Calculations on the (101̄1) face of Sn₄AgAu₂ in R3̄m (11.6 Å slab) with r²SCAN yield an average nearest-neighbour interatomic distance of 2.803 angstrom, a film thickness measured between the outermost atomic centers of 10.09 angstrom and a closest atom–atom distance of 2.721 angstrom.
With r²SCAN, we obtain for the (10-10) surface of ScNiAl in P-62m (5.9 Å film) an average nearest-neighbour interatomic distance of 2.501 angstrom, a film thickness measured between the outermost atomic centers of 4.500 angstrom and a closest atom–atom distance of 2.389 angstrom.
Calculations on a slab model of the (110) surface of Na₂KP (≈8-Å-thick layer with the outermost Na substituted by Ag, indices in the ordered crystal's lattice basis) with PBEsol yield an average nearest-neighbour interatomic distance of 2.934 angstrom, a z_max − z_min of the atomic positions of 6.273 angstrom and a distance from a substituted site to the nearest host atom in the film of 2.868 angstrom.
Calculations on the (001) face of orthorhombic MnBiO₃ (10.8 Å slab) with r²SCAN yield an average nearest-neighbour interatomic distance of 1.984 angstrom, a film thickness measured between the outermost atomic centers of 9.813 angstrom and a closest atom–atom distance of 1.858 angstrom.
Calculations on a slab model of the (110) surface of AlYSi (≈7-Å-thick layer with the outermost Al substituted by Cd, indices in the ordered crystal's lattice basis) with PBEsol yield an average nearest-neighbour interatomic distance of 2.590 angstrom, a z_max − z_min of the atomic positions of 5.838 angstrom and a distance from a substituted site to the nearest host atom in the film of 2.563 angstrom.
With r²SCAN, we obtain for the (10-10) surface of Ca2Mg3Zn in P63/mmc (15.9 Å film) an average nearest-neighbour interatomic distance of 3.081 angstrom, a film thickness measured between the outermost atomic centers of 14.24 angstrom and a closest atom–atom distance of 2.899 angstrom.
Calculations on the (11-20) surface of GaAl2B2As5 in R3m (3.8 Å film) with r²SCAN yield an average nearest-neighbour interatomic distance of 2.190 angstrom, a film thickness measured between the outermost atomic centers of 2.902 angstrom and a closest atom–atom distance of 1.953 angstrom.
With r²SCAN, we obtain for the (010) face of NiIrGe₂ in Pmc2₁ (11.9 Å slab) an average nearest-neighbour interatomic distance of 2.377 angstrom, a film thickness measured between the outermost atomic centers of 10.69 angstrom and a closest atom–atom distance of 2.347 angstrom.